Cd2SSe (space group P-4m2) by PBEsol → lattice parameter a 4.215 Å, unit-cell parameter c 5.960 Å, ρ_calc 5.267 g cm⁻³, mean distance to the closest neighbouring atom 2.561 Å, distance from sulfur to the closest atom in its first coordination shell 2.540 Å, maximum first-shell bond length around sulfur 2.540 Å
Mg2Ag3In3 (space group P-6m2), +2.4% biaxial strain in the (0001) plane, other dimensions held by LDA → density of states N(E) averaged over approximately EF ± 0.2 eV 0.283 states/eV per atom, E_strained − E_unstrained 10.56 meV atom⁻¹, avg. in-plane stress (+ = tension) 3.438 GPa